First-principles data

r2SCAN+rVV10//rev-vdW-DF2 gives NH3* on Si/Ti-terminated Ti5Si3(0001) (remark: the same calculation in rev-vdW-DF2 missed its lab check on binding energies; run without spin, with rev-vdW-DF2's change with spin added; the program warned about an electronic state) a harmonic free energy of adsorption at 10 Pa (200 °C) of -0.22 eV, a harmonic free energy of adsorption at 10 Pa (300 °C) of 0.00 eV and a harmonic free energy of adsorption at 10 Pa (400 °C) of 0.22 eV.
optB88-vdW//rev-vdW-DF2 gives C2H4 adsorbed on Si-terminated tetragonal WSi2(112) (remark: the same calculation in rev-vdW-DF2 missed its lab check on binding energies) a harmonic free energy of adsorption at 10 Pa (200 °C) of -0.08 eV, a harmonic free energy of adsorption at 10 Pa (300 °C) of 0.18 eV and a harmonic free energy of adsorption at 10 Pa (400 °C) of 0.43 eV.
r2SCAN+rVV10//rev-vdW-DF2 gives CH3N(CH3)CH2C(CH3)O adsorbed on the (010) surface of NiSi with mixed Ni/Si termination (lattice parameters b < a < c) (remark: the same calculation in rev-vdW-DF2 missed its lab check on binding energies) a harmonic free energy of adsorption at 10 Pa (200 °C) of -1.72 eV, a harmonic free energy of adsorption at 10 Pa (300 °C) of -1.39 eV and a harmonic free energy of adsorption at 10 Pa (400 °C) of -1.05 eV.
r2SCAN+rVV10//rev-vdW-DF2 gives H2O adsorbed on the N termination of epsilon-TaN(10-11) (remark: the same calculation in rev-vdW-DF2 missed its lab check on binding energies) a harmonic free energy of adsorption at 10 Pa (200 °C) of -0.31 eV, a harmonic free energy of adsorption at 10 Pa (300 °C) of -0.09 eV and a harmonic free energy of adsorption at 10 Pa (400 °C) of 0.14 eV.